We ran SevenNet-0 (machine-learned potential) on In3Ga2As2P3 in R3m, no. 160 and found that its lowest optical phonon at the zone centre (negative if imaginary) is 32.99 cm⁻¹. We ran r2SCAN on BaSrCa2P2O in I4mm (-1% uniaxial strain along [001]) and found that its lowest optical phonon at the zone centre (negative if imaginary) is 82.12 cm⁻¹. We ran r2SCAN on Al4N3P in P3m1 (at 12 GPa) and found that its lowest optical phonon at the zone centre (negative if imaginary) is 102.5 cm⁻¹. When WPd3 in I4/mmm, no. 139 (under 10 GPa) is calculated with EAM (force field), the lowest optical phonon at the zone centre (negative if imaginary) is 126.3 cm⁻¹.